{"formula": "LuNa₃Cl₆", "sg": "R3", "xc": "DFT-r2SCAN", "remark": "doubtful", "electron effective mass [m0]": 2.15}